Simulation summary

Formula  Space group  Theory  Bulk modulus [GPa]  experiment
brownmillerite-type Sr2In2O5  -  r2SCAN+rVV10  114  -
monoclinic Fe7Ni2  C2/m  r2SCAN meta-GGA  182  -
cubic ordered Hf0.75Zr0.25C  Pm-3m  DFT (PBEsol)  246  -
orthorhombic SrPtCd  Pnma  r2SCAN meta-GGA  67  -
monoclinic Li2SnS3  C2/c  r2SCAN+rVV10  48  -
cubic Ba2HfSnO6  Fm-3m  r2SCAN meta-GGA  166  -
Na6GaGe2  R-3m  r2SCAN+rVV10  21  -
KVO3  Pbcm  r2SCAN+U  32  bulk modulus 84.7 GPa (single crystal, linear P-V fit, diamond-anvil single-crystal XRD)
trigonal BaMg5Bi4  P-3m1  r2SCAN+rVV10  39  -
fcc lead  -  r2SCAN meta-GGA  44  bulk modulus 41 GPa (approximate value)
Ge5Te6  C2/c  r2SCAN meta-GGA  21  -
weberite-type Y3TaO7  C222_1  r2SCAN meta-GGA  148  -